{"formula": "amorphous In-Ga-Zn-O (In:Ga:Zn = 1:4:1)", "case": "In atom (neighbours O at 2.03, 2.09, 2.10, 2.19 and 2.28 Å; nearest metal Zn at 3.12 Å; 4.41 Å from the defect) at an O vacancy holding two H (charge +1; as H2; the missing O was bonded to 3 Ga; nearest metals Ga at 1.9 Å, Ga at 2.4 Å, Ga at 2.8 Å, Ga at 3.0 Å and Ga at 3.2 Å)", "xc": "r2SCAN meta-GGA", "remark": "a learned potential made the glass; this form is never the stable one in HSE06", "integrated s spin density within the atom's PAW sphere [electrons]": 0.003, "p component of the local spin magnetization in the PAW sphere [electrons]": 0.002, "on-site d spin population (PAW sphere) [electrons]": 0.001}
{"formula": "second transition state in the aqueous cleavage of the Si-N bond of Si(NH2)2F-NHSiH3 (a cluster model of silicon nitride) by HF with H3PO4", "case": "3 further explicit waters, etchant at 1 mol/L, its parts already together, associative path; at this point: H transfer", "xc": "ωB97M-V/SMD//B3LYP-D4", "Wiberg bond order (WBO) of the silicon–nitrogen bond to the leaving group": 0.82, "IAO atomic charge at the Si centre [e]": 1.88, "leaving N atom charge (IAO) [e]": -1.18}